[r2SCAN+SOC] monoclinic Ru₆Ta₅Zr [P2/m, No. 10]: density of states within about 0.4 eV of the Fermi level = 0.638 states/eV per atom